{"formula": "Hf4PtSi3", "sg": "Pm, No. 6", "case": "under biaxial strain of +4.5% in the (001) plane, other dimensions fixed", "xc": "PBE", "mean distance to the nearest neighbour [Å]": 2.700, "shortest distance from Hf to its first shell of neighbours [Å]": 2.810, "longest distance from Hf to its first shell of neighbours [Å]": 3.045}
{"formula": "Sn2ZnSe3", "sg": "I4/mmm", "xc": "rev-vdW-DF2", "density of states within about 0.2 eV of the Fermi level [states/eV per atom]": 0.101}
{"formula": "InY2AlN4", "sg": "P3m1, No. 156", "case": "-0.5% (0001) biaxial strain", "xc": "PBEsol", "hole mass (harmonic mean over directions) [m_e]": 0.437, "energy relative to the unstrained cell [meV/atom]": 0.411, "mean in-plane stress, positive in tension [GPa]": -0.784}
{"formula": "In2GaAlO6", "sg": "R3, No. 146", "case": "+1% [0001] uniaxial strain", "xc": "PBEsol", "hole mass (harmonic mean over directions) [m_e]": 1.638, "energy relative to the unstrained cell [meV/atom]": 0.558, "uniaxial stress, positive in tension [GPa]": 2.031}
{"formula": "Cd6SiGeO2", "sg": "Imm2, No. 44", "xc": "SevenNet-l3i5 (machine-learned potential)", "energy of formation [eV per atom]": -0.17}
{"formula": "Cd6S3Se2Te", "sg": "Cm, No. 8", "xc": "HSE06@PBE", "calculated smallest direct gap [eV]": 1.288}
{"formula": "Nd2CrSbO6", "sg": "I4mm, No. 107", "xc": "PBE+U", "volume [Å³ per atom]": 15.1}
{"formula": "TiSi2O6", "sg": "C222, No. 21", "case": "+3% (001) biaxial strain", "xc": "PET-OMat-S+D3(BJ) (machine-learned potential)", "volume [Å³ per atom]": 16.1}
{"formula": "VOBr", "case": "freestanding sheet", "xc": "r2SCAN", "ionization potential [eV]": 5.55}
{"formula": "La3Al3N2O6", "sg": "Cm, No. 8", "case": "+2.4% [001] uniaxial strain", "xc": "PET-OMat-S (machine-learned potential)", "energy relative to the unstrained cell [meV/atom]": 4.260, "uniaxial stress, positive in tension [GPa]": 3.663}
{"formula": "Fe2ReOsO8", "sg": "P21/m", "xc": "r2SCAN", "largest spin moment on one atom [μB]": 3.980}
{"formula": "Zn2SSe", "sg": "P-4m2, No. 115", "xc": "PBEsol", "energy of formation [eV per atom]": -0.73}